r2SCAN+rVV10 gives Br$_{2}$O$_{3}$ (P1, No. 1) an average volume per atom of 20 Å³/atom.
r2SCAN+U+rVV10 predicts that NbVBr$_{6}$ (niobium vanadium bromide) (C2, No. 5) has an average volume per atom of 28 Å³/atom.
r2SCAN+U+rVV10 predicts that CrRuBr6 (P2/m) has an average volume per atom of 27 Å³/atom.
PBE gives Ag2Ba2Se3 (R-3m) an average volume per atom of 30 Å³/atom.
r2SCAN gives BiAuO2 (C2/c) an average volume per atom of 19 Å³/atom.
r2SCAN+rVV10 gives SrPb$_{2}$(PF$_{6}$)F$_{5}$ (P1, No. 1) an average volume per atom of 16 Å³/atom.
r2SCAN predicts that BaRh$_{3}$PbP$_{2}$ (barium rhodium lead phosphide) (R$\bar{3}$m, No. 166) has an average volume per atom of 23 Å³/atom.
PBE predicts that CsNi3Se2S2 (P-3m1) has an average volume per atom of 26 Å³/atom.
r2SCAN gives intermetallic Na$_{2}$Pb$_{3}$ (P4$_{1}$32, No. 213) (spin-unpolarized) an average volume per atom of 29 Å³/atom.
r2SCAN+rVV10 predicts that Rb$_{2}$TeO$_{4}$ (I4/mmm, No. 139) has an average volume per atom of 16 Å³/atom.
r2SCAN gives intermetallic Gd$_{6}$PtAg$_{2}$ (P$\bar{6}$2m, No. 189) an average volume per atom of 28 Å³/atom.
PBE gives orthorhombic TmCo₂ScO₆ (Pmn2₁) an average volume per atom of 10 Å³/atom.